DFT results

At the r²SCAN with HSE06 band edges level, the V_{F} defect in Al₂GeO₄F₂ (Pnma, #62) (remark: further charges may be stable) shows a PL band width W(300 K) for hole capture by the 0 state of 0.91 eV.
At the r²SCAN with HSE06 band edges level, the Cr_{Ge} defect in barium fluorogermanate (R3̄m, #166) (remark: Its formation energy is below zero at every Fermi level, so either the crystal takes up this defect in bulk, or a competing phase that would limit it isn't listed) shows a FWHM at 300 K of the luminescence from electron capture by a centre of charge 0 of 0.78 eV.
At the r²SCAN+rVV10 with HSE06 band edges level, the Sr_{K} defect in potassium hexaiodotellurate(IV) (P2₁/c, #14) (remark: further charges may be stable) shows a PL band width W(300 K) for hole capture by the 0 state of 0.44 eV.
According to r²SCAN+rVV10 with HSE06 band edges, the V_{Ag} defect in silver tetrachloroaurate (C2/c, #15) (remark: further charges may be stable) has a FWHM at 300 K of the luminescence from electron capture by a centre of charge 0 of 0.32 eV.